{"compound": "monoclinic Na(NH3)I", "space_group": "P2_1/m, No. 11", "method": "r²SCAN+SOC", "valence spin splitting [meV]": 0.00, "valence spin splitting coefficient α [eV Å]": 0.00, "conduction spin splitting [meV]": 0.00, "conduction spin splitting coefficient α [eV Å]": 0.00}